Task: estimate the r²SCANh result for α-Ti3AlC2.
Answer: cell volume per atom 12.6 Å³ per atom

Q: What does SCAN give for sphalerite-type CdSe?
A: The calculated E_gap is 0.91 eV.
Measurements on CdSe (F-43m) find a band gap of 1.7 eV (zincblende, 300 K).

Task: estimate the r²SCAN with independent particles and HSE06's gap result for wurtzite AlN (geometry optimized with r2SCAN).
Answer: electronic dielectric constant 3.97
In the lab, it shows an electronic permittivity of 4.6.

Q: What does PET-OMat (a learned potential that was trained on PBE), at its own relaxed structure and not DFT's give for cubic EuO (Fm-3m, no. 225)?
A: The heat of formation is -2.80 eV/atom.
Experimentally, it has a formation enthalpy of -145.2 kcal/mol (298 K, corrected for assumed Eu2O3 content of EuO1.02 sample, aqueous solution calorimetry).